Simulation summary

r2SCAN gives tetragonal Ga$_8$Pb (space group No. 139) (fixed Al$_8$Pb cell) a calculated band gap of 0.00 eV.

PET-OMat-S (machine-learned potential) gives Sc4Ag2ZnAl (space group R-3m) a bulk modulus of 76 GPa.